First-principles data

Crystal & System & Functional & Remark & Result \\
\hline
a-InGaZnO (In:Ga:Zn = 2:1:1) & In atom (with a share of the trapped electrons; neighbours O at 2.03, 2.10 and 2.16 Å; nearest metal Zn at 2.67 Å; 1.83 Å from the defect) at an O vacancy (charge 0; the missing O was bonded to 3 In and 1 Zn; nearest metals Zn at 1.7 Å, In at 1.8 Å, In at 2.2 Å, In at 2.6 Å and Zn at 3.5 Å) & HSE06 on r2SCAN geometries & such values missed their lab check, which had only other elements; a learned potential made the glass & C_Q(¹¹⁵In) -236 MHz; electric-field-gradient (EFG) asymmetry η 0.44 \\
a-InGaZnO (In:Ga:Zn = 2:1:3) & In atom (bonded to 4 O at 2.03 to 2.20 Å), defect-free, melt-quenched sample 2 & LAK on r2SCAN geometries & such values missed their lab check, which had only other elements; a learned potential made the glass & C_Q(¹¹⁵In) 232 MHz \\
amorphous In2O3 & In atom (bonded to 6 O; 3.11 Å from the defect) at interstitial H (charge -1; as H on metal; nearest metals In at 1.9 Å, In at 2.0 Å, In at 2.8 Å, In at 2.8 Å and In at 3.1 Å) & HSE06 on r2SCAN geometries & such values missed their lab check, which had only other elements; a learned potential made the glass; usually not the lowest form at this charge; includes a lasting rearrangement of the glass & C_Q(¹¹⁵In) 153 MHz \\
a-InGaZnO (In:Ga:Zn = 2:1:2) & In atom (bonded to 5 O; 3.38 Å from the defect) at interstitial H (charge -1; as H on metal; nearest metals In at 1.8 Å, Zn at 1.8 Å, In at 3.0 Å, Zn at 3.1 Å and Zn at 3.2 Å) & LAK on r2SCAN geometries & such values missed their lab check, which had only other elements; a learned potential made the glass; usually not the lowest form at this charge & C_Q(¹¹⁵In) -174 MHz \\
a-InGaZnO (In:Ga:Zn = 1:3:6) & In atom (bonded to 5 O; 3.59 Å from the defect) at an O vacancy (charge +2; the missing O was bonded to 2 In, 1 Ga and 1 Zn; nearest metals In at 2.0 Å, Zn at 2.2 Å, Ga at 2.3 Å, In at 2.7 Å and Zn at 3.3 Å) & LAK on r2SCAN geometries & such values missed their lab check, which had only other elements; a learned potential made the glass; includes a lasting rearrangement of the glass & C_Q(¹¹⁵In) 272 MHz \\
underdense amorphous InGaZnO$_{4}$ of density 4.75 g/cm³ & In atom (bonded to 5 O; 3.38 Å from the defect) at an O vacancy holding one H (charge +1; as H on metal; the missing O was bonded to 2 In and 1 Ga; nearest metals Ga at 1.8 Å, In at 2.3 Å, In at 2.4 Å, Ga at 3.3 Å and Zn at 3.4 Å) & LAK on r2SCAN geometries & such values missed their lab check, which had only other elements; a learned potential made the glass & C_Q(¹¹⁵In) 159 MHz \\
a-InGaZnO (In:Ga:Zn = 4:2:3) & In atom (bonded to 6 O at 2.10 to 2.38 Å), defect-free, melt-quenched sample 4 & r2SCAN with semicore states & such values missed their lab check, which had only other elements; a learned potential made the glass & C_Q(¹¹⁵In) -172 MHz \\
amorphous In-Ga-O with In:Ga = 3:1 & In atom (neighbours O at 2.05, 2.11, 2.12, 2.20, 2.23 and 2.27 Å; nearest metal Ga at 2.85 Å; 2.73 Å from the defect) at interstitial H (charge +1; as a hydroxyl; nearest metals In at 2.5 Å, In at 2.7 Å, In at 2.7 Å, In at 2.9 Å and In at 3.0 Å) & HSE06 on r2SCAN geometries & such values missed their lab check, which had only other elements; a learned potential made the glass; includes a lasting rearrangement of the glass & C_Q(¹¹⁵In) -256 MHz; electric-field-gradient (EFG) asymmetry η 0.70 \\
a-InGaZnO (In:Ga:Zn = 1:1:4) & In atom (bonded to 5 O; 3.87 Å from the defect) at interstitial H (charge +1; as a hydroxyl; nearest metals Ga at 2.5 Å, Zn at 2.5 Å, Zn at 2.5 Å, Zn at 2.6 Å and Zn at 2.9 Å) & r²SCAN & such values missed their lab check, which had only other elements; a learned potential made the glass & C_Q(¹¹⁵In) 247 MHz; electric-field-gradient (EFG) asymmetry η 0.51 \\
amorphous In-Ga-O with In:Ga = 1:1 & In atom (bonded to 7 O; to 6 O without the defect; 2.53 Å from the defect) at interstitial H (charge -1; as a hydroxyl; nearest metals Ga at 2.5 Å, Ga at 2.5 Å, Ga at 2.5 Å, In at 2.5 Å and Ga at 3.1 Å) & LAK on r2SCAN geometries & such values missed their lab check, which had only other elements; a learned potential made the glass; metals trap two of the electrons, and in HSE06 such forms are almost never as stable as charge +1; includes a lasting rearrangement of the glass & C_Q(¹¹⁵In) 316 MHz \\
a-InGaZnO (In:Ga:Zn = 2:2:1) & In atom (bonded to 5 O at 2.04 to 2.30 Å), defect-free, melt-quenched sample 5 & HSE06 on r2SCAN geometries & such values missed their lab check, which had only other elements; a learned potential made the glass & C_Q(¹¹⁵In) -154 MHz \\
amorphous In-Ga-O with In:Ga = 2:1 & In atom (bonded to 6 O at 2.08 to 2.42 Å), defect-free, melt-quenched sample 1 & LAK on r2SCAN geometries & such values missed their lab check, which had only other elements; a learned potential made the glass & C_Q(¹¹⁵In) 334 MHz \\
a-InGaZnO (In:Ga:Zn = 3:1:1) & In atom (bonded to 6 O at 2.10 to 2.44 Å), defect-free, melt-quenched sample 3 & HSE06 on r2SCAN geometries & such values missed their lab check, which had only other elements; a learned potential made the glass & C_Q(¹¹⁵In) -289 MHz \\
amorphous In-Ga-Zn oxide (In:Ga:Zn = 3:1:2) & In atom (bonded to 5 O; 2.72 Å from the defect) at interstitial H (charge +1; as a hydroxyl; nearest metals In at 2.6 Å, In at 2.6 Å, In at 2.7 Å, Ga at 2.8 Å and Ga at 2.9 Å) & r²SCAN & such values missed their lab check, which had only other elements; a learned potential made the glass & C_Q(¹¹⁵In) 215 MHz; electric-field-gradient (EFG) asymmetry η 0.64 \\
amorphous In-Ga-Zn oxide (In:Ga:Zn = 1:4:1) & In atom (bonded to 5 O; 4.00 Å from the defect) at an O vacancy holding one H (charge +1; as H on metal; the missing O was bonded to 3 Ga; nearest metals Ga at 1.8 Å, Ga at 2.0 Å, Ga at 2.1 Å, Ga at 2.8 Å and Ga at 3.4 Å) & r²SCAN & such values missed their lab check, which had only other elements; a learned potential made the glass & C_Q(¹¹⁵In) -277 MHz; electric-field-gradient (EFG) asymmetry η 0.71 \\
a-InGaZnO (In:Ga:Zn = 1:3:2) & In atom (bonded to 4 O and 2 H; to 5 O without the defect; 1.83 Å from the defect) at an O vacancy holding two H (charge 0; as two H on metals; the missing O was bonded to 2 In and 1 Ga; nearest metals In at 1.8 Å, Ga at 1.8 Å, In at 2.3 Å, Ga at 3.1 Å and Ga at 3.2 Å) & LAK on r2SCAN geometries & such values missed their lab check, which had only other elements; a learned potential made the glass & C_Q(¹¹⁵In) 254 MHz \\
amorphous In-Ga-Zn oxide (In:Ga:Zn = 10:1:1) & In atom (bonded to 6 O at 2.08 to 2.46 Å), defect-free, quenched sample 1 & HSE06 on r2SCAN geometries & such values missed their lab check, which had only other elements; a learned potential made the glass; the sign means little, as η is near 1 & C_Q(¹¹⁵In) -209 MHz \\
amorphous In-Zn-O with In:Zn = 1:1 & In atom (bonded to 6 O at 2.14 to 2.32 Å), defect-free, melt-quenched sample 1 & r²SCAN & such values missed their lab check, which had only other elements; a learned potential made the glass & C_Q(¹¹⁵In) 23 MHz; electric-field-gradient (EFG) asymmetry η 0.68 \\
amorphous In-Ga-Zn oxide (In:Ga:Zn = 3:2:1) & In atom (bonded to 5 O at 2.06 to 2.34 Å), defect-free, quenched sample 2 & r²SCAN & such values missed their lab check, which had only other elements; a learned potential made the glass & C_Q(¹¹⁵In) -214 MHz; electric-field-gradient (EFG) asymmetry η 0.44 \\
a-InGaZnO (In:Ga:Zn = 5:1:6) & In atom (bonded to 5 O; 3.32 Å from the defect) at an O vacancy (charge +2; the missing O was bonded to 3 In; nearest metals In at 2.3 Å, In at 2.5 Å, In at 3.0 Å, In at 3.2 Å and In at 3.3 Å) & HSE06 on r2SCAN geometries & such values missed their lab check, which had only other elements; a learned potential made the glass; includes a lasting rearrangement of the glass & C_Q(¹¹⁵In) 138 MHz \\